Simulation summary

At the PBEsol level, a neutral In antisite on the As site (site 2 of 2) in ordered In0.2Al0.8As0.4Sb0.6 (space group Cm) (supercell of 30 atoms) shows an average outward displacement of the defect's nearest neighbors of 0.139 Å and a maximum host-atom displacement of 0.224 Å.

At the r²SCAN level, a neutral missing Br atom (next to 2 K, 3 Rb and 1 Tl) in Rb2KTlBr4 (space group P2/m) (supercell of 32 atoms) shows an average outward displacement of the defect's nearest neighbors of -0.046 Å and a maximum host-atom displacement of 0.485 Å.

At the r²SCAN level, a neutral Fe vacancy in Fe2GaSi (space group P4/mmm) (32-atom cell) (remark: doubtful) shows an average outward displacement of the defect's nearest neighbors of 0.008 Å and a maximum host-atom displacement of 0.176 Å.

According to r²SCAN, a neutral missing Sc atom in LuScZrO5 (space group Cmc21) (supercell of 32 atoms) has an average outward displacement of the defect's nearest neighbors of 0.205 Å and a maximum host-atom displacement of 0.358 Å.

At the r²SCAN level, a neutral In antisite on the As site (site 2 of 4) in ordered In0.25Ga0.75As (space group P3m1) (supercell of 32 atoms) shows an average outward displacement of the defect's nearest neighbors of 0.116 Å and a maximum host-atom displacement of 0.209 Å.

At the r²SCAN level, a neutral Al-on-Rh antisite in RhCu2Al3 (space group P-3m1) (36-atom cell) shows an average outward displacement of the defect's nearest neighbors of 0.099 Å and a maximum host-atom displacement of 0.105 Å.

At the r²SCAN level, a neutral missing Rh atom in Mg3RhAg2 (space group P-3m1) (supercell of 48 atoms) shows an average outward displacement of the defect's nearest neighbors of 0.029 Å and a maximum host-atom displacement of 0.051 Å.

At the r²SCAN level, a neutral missing Cu atom in Au2CuSn3 (space group P312) (supercell of 36 atoms) shows an average outward displacement of the defect's nearest neighbors of -0.002 Å and a maximum host-atom displacement of 0.064 Å.

According to HSE06, a neutral missing Si atom in Rb2SiAs2 (space group Ibam) (supercell of 30 atoms) has an average outward displacement of the defect's nearest neighbors of -0.323 Å and a maximum host-atom displacement of 0.495 Å.

According to HSE06, a neutral F vacancy (8-fold site) in CsLaPbF6 (space group P3) (27-atom cell) has an average outward displacement of the defect's nearest neighbors of -0.129 Å and a maximum host-atom displacement of 0.513 Å.

At the r²SCAN level, a neutral missing Al atom (next to 1 Ag, 6 Al and 4 Ni) in Ni2AgCuAl6 (space group P3m1) (supercell of 40 atoms) shows an average outward displacement of the defect's nearest neighbors of -0.053 Å and a maximum host-atom displacement of 0.189 Å.

According to r²SCAN, a neutral missing Pd atom (site 6 of 6) in Pd15CuIn4 (space group P4/mmm) (supercell of 40 atoms) has an average outward displacement of the defect's nearest neighbors of -0.034 Å and a maximum host-atom displacement of 0.057 Å.